Ba2LaAlS5 [Cmc2_1, no. 36] (for T = 300 K) was studied in r²SCAN+rVV10, where its median mean free path of heat carriers equals 24 nm, its median group velocity of heat-carrying phonons equals 2.0 km s⁻¹ and its median lifetime of heat-carrying phonons equals 12 ps. Electrons in MgZn2N2 [P-3m1] was studied in r²SCAN with spin–orbit coupling (remark: The undoped crystal's own electrons and holes change the coefficient by 10 μV/K or more up to 10¹⁸ per cm³ at 900 K, and the second set's often at heavier doping and lower temperature too. Those values hang on the gap, and on giving electrons and holes the same relaxation time. r2SCAN usually makes a gap too narrow. HSE06 gives these bands a gap of 1.45 eV), where its S (900 K, doping 1e+18 cm⁻³) equals -322 μV/K, its S (900 K, doping 1e+19 cm⁻³) equals -188 μV/K and its S (900 K, doping 1e+20 cm⁻³) equals -71 μV/K. Within r²SCAN with spin–orbit coupling, conduction-band electrons in Nd2HgO4 [C2/m, no. 12] is found to have a S (600 K, doping 1e+18 cm⁻³) of -620 μV/K, a S (600 K, doping 1e+19 cm⁻³) of -422 μV/K, a S (600 K, doping 1e+20 cm⁻³) of -229 μV/K and a S (600 K, doping 1e+21 cm⁻³) of -60 μV/K. Within r²SCAN with spin–orbit coupling, hole transport in CuScTe2 [C2/m, no. 12] (remark: The undoped crystal's own electrons and holes change the coefficient by 10 μV/K or more up to 10¹⁸ per cm³ at 300 K, up to 10¹⁹ at 600 K and up to 10²⁰ at 900 K, and the second set's often at heavier doping and lower temperature too. Those values hang on the gap, and on giving electrons and holes the same relaxation time. r2SCAN usually makes a gap too narrow. HSE06 gives these bands a gap of 0.48 eV) is found to have a (PF/τ)_max (300 K) of 4.3 ×10¹⁰ W/(m K² s), a (PF/τ)_max (600 K) of 13 ×10¹⁰ W/(m K² s) and a (PF/τ)_max (900 K) of 24 ×10¹⁰ W/(m K² s). Hole transport in HfNCl (hafnium nitride chloride) [R-3m, no. 166] was studied in r²SCAN with spin–orbit coupling, where its (PF/τ)_max (300 K) equals 4.1 ×10¹⁰ W/(m K² s), its (PF/τ)_max (600 K) equals 9.7 ×10¹⁰ W/(m K² s) and its (PF/τ)_max (900 K) equals 18 ×10¹⁰ W/(m K² s). zincblende zinc(II) sulfide [F-43m, no. 216] (for T = 300 K) was studied in r2SCAN, where its median mean free path of heat carriers equals 290 nm, its median group velocity of heat-carrying phonons equals 2.7 km s⁻¹ and its median lifetime of heat-carrying phonons equals 100 ps. ZnNiFe4O8 [R3m, no. 160] (for T = 300 K) was studied in r²SCAN+U, where its cubic-to-harmonic force ratio in percent at classical thermal displacements equals 17, its 4ph percentage of the scattering rate of heat-carrying modes equals 4 and its off-diagonal contribution to lattice thermal conductivity in percent equals 2. Within HSE06 with spin–orbit coupling, conduction-band electrons in marcasite-type ruthenium diarsenide is found to have a (PF/τ)_max (300 K) of 7.9 ×10¹⁰ W/(m K² s), a (PF/τ)_max (600 K) of 22 ×10¹⁰ W/(m K² s) and a (PF/τ)_max (900 K) of 51 ×10¹⁰ W/(m K² s). Within r²SCAN+U, beta-NiUO4 is found to have a volume per atom of 12.1 Å^3/atom. Ba2CuAlF9 [P2_1, no. 4] was studied in r²SCAN and HSE06 (remark: has imaginary modes), where its ion-clamped dielectric constant equals 2.27, its index of refraction (n) equals 1.51, its birefringence δ equals 0.014, its optical reflectivity at photon energies below Eg equals 0.041, its clamped-ion polarisability equals 12.9 Å³ per formula unit and its highest LO frequency of the IR-active modes equals 701 cm^-1. orthorhombic perovskite HoGaO3 (for T = 600 K) was studied in r2SCAN, where its wavenumber below which modes carry 50% of the heat in a polycrystal with 100 nm grains equals 77 cm^-1 and its wavenumber below which modes carry 90% of the heat in a polycrystal with 100 nm grains equals 355 cm^-1. La2TeS2 [P-3m1, no. 164] was studied in r²SCAN+rVV10, where its ΔE_hull equals 0.0 meV per atom, its atomization energy per atom equals 5.77 eV per atom, its density equals 5.18 g/cm^3 and its formation energy with SOC equals -2.342 eV per atom. KCO2N5 [P2_1/c, no. 14] was studied in r2SCAN (remark: without LO-TO splitting), where its maximum zone-center phonon frequency (no LO-TO splitting) equals 1558 cm^-1. CuBO2 [I-42d, no. 122] was studied in r2SCAN, where its rms atomic displacement of copper per Cartesian direction at 0 K equals 0.049 Å, its rms atomic displacement of boron per Cartesian direction at 0 K equals 0.050 Å and its rms atomic displacement of oxygen per Cartesian direction at 0 K equals 0.050 Å. CaMn2F6 [P42/mnm] was studied in r²SCAN+U, where its vib. free energy (50 K) equals 44 meV per atom, its vib. free energy (100 K) equals 42 meV per atom, its vib. free energy (200 K) equals 29 meV per atom, its vib. free energy (298 K) equals 6 meV per atom, its vib. free energy (600 K) equals -105 meV per atom and its vib. free energy (1000 K) equals -310 meV per atom. RbAg3S2 [C2/m, no. 12] was studied in r²SCAN with spin–orbit coupling (remark: The undoped crystal's own electrons and holes change the coefficient by 10 μV/K or more up to 10¹⁸ per cm³ at 600 K and up to 10¹⁹ at 900 K, and the second set's often at heavier doping and lower temperature too. Those values, of which some even have their sign reversed, hang on the gap, and on giving electrons and holes the same relaxation time. r2SCAN usually makes a gap too narrow. HSE06 gives these bands a gap of 1.15 eV), where its 300 K undoped thermopower along the axis of third-highest σ equals -881 μV/K, its 600 K undoped thermopower along the axis of third-highest σ equals -454 μV/K and its 900 K undoped thermopower along the axis of third-highest σ equals -309 μV/K.